First-principles data

reaction MoO(PhEt)* → MoO* + PhEt* on Mo(321), PhEt: ethylbenzene by harmonic transition-state theory on RPBE//rev-vdW-DF2 (remark: an adsorbate's ring lies on the surface, and has nearly left its metal) => log10 k_fwd (s⁻¹) at 200 °C 6.6, log10 k_fwd (s⁻¹) at 300 °C 7.7, log10 k_fwd (s⁻¹) at 400 °C 8.4
the reaction CCH2CCHCHCC* → CCHCHCC* + CH2C* on Ir(100) by harmonic transition-state theory on r2SCAN+rVV10//rev-vdW-DF2 (remark: the same calculation in rev-vdW-DF2 missed its lab check on barriers; the barrier may be too low, as DFT didn't follow the whole path) => log10 k_fwd (s⁻¹) at 200 °C 1.4, log10 k_fwd (s⁻¹) at 300 °C 3.6, log10 k_fwd (s⁻¹) at 400 °C 5.2, log10 of the reverse rate constant in s⁻¹ at 300 °C, per site at unit coverages 3.9
the reaction Ru(chd)(CO)3* → Ru(CO)3* + chd* on Al-terminated RuAl(100) precovered with 1.2 chd per nm², 1.61 nm² cell, chd: 1,3-cyclohexadiene by harmonic transition-state theory on rev-vdW-DF2 (remark: this method missed its lab check on clean surfaces' barriers; a lower path may have been missed; DFT didn't follow the whole path; may be too fast, as any rise to the separated fragments isn't counted) => log10 k_fwd (s⁻¹) at 200 °C 6.9, log10 k_fwd (s⁻¹) at 300 °C 8.1, log10 k_fwd (s⁻¹) at 400 °C 8.9
decomposition of surface-bound H2O2 to 2 surface-bound OH fragments on the Pt(111) facet by harmonic transition-state theory on r2SCAN+rVV10//rev-vdW-DF2 (remark: the same calculation in rev-vdW-DF2 missed its lab check on barriers) => log10 k_fwd (s⁻¹) at 200 °C 11.1, log10 k_fwd (s⁻¹) at 300 °C 11.3, log10 k_fwd (s⁻¹) at 400 °C 11.5, log10 of the reverse rate constant in s⁻¹ at 300 °C, per site at unit coverages -4.3, log10 of the reaction probability per gas-surface collision at 300 °C 0.0
BF* → B* + F* on Rh(100) by harmonic transition-state theory on r2SCAN+rVV10//rev-vdW-DF2 (remark: the same calculation in rev-vdW-DF2 missed its lab check on barriers) => log10 k_fwd (s⁻¹) at 200 °C -4.6, log10 k_fwd (s⁻¹) at 300 °C -1.6, log10 k_fwd (s⁻¹) at 400 °C 0.6, log10 of the reverse rate constant in s⁻¹ at 300 °C, per site at unit coverages 5.2
reaction cyclo[CH2CH2CHCHCH]* → CpH* + H* on Al-terminated D023-ZrAl3(110) by harmonic transition-state theory on rev-vdW-DF2 (remark: this method missed its lab check on barriers) => log10 k_fwd (s⁻¹) at 200 °C 2.5, log10 k_fwd (s⁻¹) at 300 °C 4.4, log10 k_fwd (s⁻¹) at 400 °C 5.7, log10 of the reverse rate constant in s⁻¹ at 300 °C, per site at unit coverages 5.9
hydrogen loss from adsorbed CH3CH(CH3)NCCH3 (CH3CH(CH3)NCCH3* → CH3CH(CH3)NCCH2* + H*) on the Ni/Si-terminated NiSi(010) slab with bulk axes b < a < c by harmonic transition-state theory on optB88-vdW//rev-vdW-DF2 (remark: the same calculation in rev-vdW-DF2 missed its lab check on barriers) => log10 k_fwd (s⁻¹) at 200 °C 3.1, log10 k_fwd (s⁻¹) at 300 °C 4.7, log10 k_fwd (s⁻¹) at 400 °C 5.9, log10 of the reverse rate constant in s⁻¹ at 300 °C, per site at unit coverages 4.8
Si2Cl6 decomposition (Si2Cl6* → 2 SiCl3*) on Si-terminated NbSi2(10-12) predosed with 6.5 CH3 per nm², 1.53 nm² cell by harmonic transition-state theory on rev-vdW-DF2 (remark: this method missed its lab check on clean surfaces' barriers; the surface itself rearranges; the layer rearranges into a higher form than its reference, and a lower one may exist; may include a further rebuilding of the surface; may be too fast, as any rise to the separated fragments isn't counted; further bonds break past the saddle) => log10 k_fwd (s⁻¹) at 200 °C -6.2, log10 k_fwd (s⁻¹) at 300 °C -2.9, log10 k_fwd (s⁻¹) at 400 °C -0.7
the reaction CHCHCHCHC* → CCHCHCHC* + H* on Al/Cu-terminated θ-CuAl2(101) by harmonic transition-state theory on optB88-vdW//rev-vdW-DF2 (remark: the same calculation in rev-vdW-DF2 missed its lab check on barriers; the surface itself rearranges) => log10 k_fwd (s⁻¹) at 200 °C 0.7, log10 k_fwd (s⁻¹) at 300 °C 2.9, log10 k_fwd (s⁻¹) at 400 °C 4.4, log10 of the reverse rate constant in s⁻¹ at 300 °C, per site at unit coverages 5.6
step 1,3-cyclohexadiene* → cyclo[CH2CHCHCHCHCH]* + H* on Ru(0001) bearing a precoverage of 11.8 F atoms per nm², 1.02 nm² cell, chd: 1,3-cyclohexadiene by harmonic transition-state theory on r2SCAN+rVV10//rev-vdW-DF2 (remark: the same calculation in rev-vdW-DF2 missed its lab check on clean surfaces' barriers; includes a transfer of charge that depends on the cell, and is probably overstated; the barrier may be too low, as DFT didn't follow the whole path; may be too fast, as any rise to the separated fragments isn't counted) => log10 k_fwd (s⁻¹) at 200 °C 6.0, log10 k_fwd (s⁻¹) at 300 °C 7.0, log10 k_fwd (s⁻¹) at 400 °C 7.8
splitting of surface-bound Si3H8 into surface-bound SiH3SiHSiH3 and one hydrogen adatom on the Si termination of C54-TiSi2(111) precovered with CH3 at an areal density of 10.3 nm⁻², 1.36 nm² cell by harmonic transition-state theory on optB88-vdW//rev-vdW-DF2 (remark: the same calculation in rev-vdW-DF2 missed its lab check on clean surfaces' barriers; the surface itself rearranges; it may split as it lands; the layer has a lower arrangement that the search missed; the layer rearranges into a lower form than its reference; may include a further rebuilding of the surface; the barrier may be too low, as DFT didn't follow the whole path) => log10 k_fwd (s⁻¹) at 200 °C -6.5, log10 k_fwd (s⁻¹) at 300 °C -3.3, log10 k_fwd (s⁻¹) at 400 °C -1.1
the reaction Si3H8* + F* → SiH3SiH2SiH2* + HF* on Si-terminated HfSi(210) (axes b < c < a) by harmonic transition-state theory on rev-vdW-DF2 (remark: this method missed its lab check on barriers; an adsorbate has partly split; the barrier may be too low, as DFT didn't follow the whole path) => log10(kf/s⁻¹) at 200 °C, per site at unit coverages -6.4, log10(kf/s⁻¹) at 300 °C, per site at unit coverages -3.0, log10(kf/s⁻¹) at 400 °C, per site at unit coverages -0.5, log10 of the reverse rate constant in s⁻¹ at 300 °C, per site at unit coverages 7.3
reaction Ni(tmeda)Cl2* → NiCl2* + tmeda* on Al-terminated NiAl(100), tmeda: tetramethylethylenediamine by harmonic transition-state theory on rev-vdW-DF2 (remark: this method missed its lab check on barriers; the barrier may be far too high, as the path may not begin at the reactant's lowest pose; it probably has a faster way to split; only an estimate, as no saddle converged) => log10 k_fwd (s⁻¹) at 200 °C 3.3, log10 k_fwd (s⁻¹) at 300 °C 5.3, log10 k_fwd (s⁻¹) at 400 °C 6.7, log10 of the reverse rate constant in s⁻¹ at 300 °C, per site at unit coverages 5.3, log10 of the reaction probability per gas-surface collision at 300 °C 0.0
*Mo(NH)Br4 → *Mo(HBr)NBr3 on β-Mo2N(001) (Mo/N termination) by harmonic transition-state theory on r2SCAN+rVV10//rev-vdW-DF2 (remark: the same calculation in rev-vdW-DF2 missed its lab check on barriers; no saddle was found on the path) => log10 k_fwd (s⁻¹) at 200 °C -3.0, log10 k_fwd (s⁻¹) at 300 °C 0.2, log10 k_fwd (s⁻¹) at 400 °C 2.4, log10 of the reverse rate constant in s⁻¹ at 300 °C 9.9
splitting of surface-bound RhF3 into surface-bound RhF2 and F on the Al/Rh-terminated (110) face of RhAl already carrying 3.0 adsorbed chlorine atoms per square nanometer, 1.01 nm² cell by harmonic transition-state theory on rev-vdW-DF2 (remark: this method missed its lab check on clean surfaces' barriers; the saddle has no imaginary mode on a rigid slab; the saddle is mainly another motion than the bond's breaking; further bonds break past the saddle) => log10 k_fwd (s⁻¹) at 200 °C 9.9, log10 k_fwd (s⁻¹) at 300 °C 10.6, log10 k_fwd (s⁻¹) at 400 °C 11.1, log10 of the reverse rate constant in s⁻¹ at 300 °C, per site at unit coverages 6.5
reaction Co(Me-amd)2* + H* → Co(Me-amd)* + HMe-amd* on Co/Si-terminated CoSi2(110), HMe-amd: N,N'-dimethylacetamidine, Me-amd: N,N'-dimethylacetamidinate by harmonic transition-state theory on rev-vdW-DF2 (remark: this method missed its lab check on barriers; the saddle is only one stage's, and another may be higher; DFT didn't follow the whole path) => log10(kf/s⁻¹) at 200 °C, per site at unit coverages 2.1, log10(kf/s⁻¹) at 300 °C, per site at unit coverages 4.1, log10(kf/s⁻¹) at 400 °C, per site at unit coverages 5.5, log10 of the reverse rate constant in s⁻¹ at 300 °C, per site at unit coverages -15.3